Within DFT (PBEsol), CaIn4BiSb (space group No. 8) is found to have a cell volume per atom of 26.7 A^3/atom.
Cu2MgGeTe4 (space group No. 82) was studied in DFT (r2SCAN), where its E_form equals -0.33 eV/atom.
As measured, unstrained ZnTe (F-43m) has a band gap of 2.3 eV (bulk). ZnTe (space group No. 181) (-2.4% uniaxial strain along [1-100], other dimensions held) was studied in PBEsol+D3(BJ), where its calculated lowest direct band-gap energy E_dir equals 0.577 eV.
HfZrN2O (space group No. 107) (at 9 GPa) was studied in MS0, where its cell volume per atom equals 16.5 A^3/atom.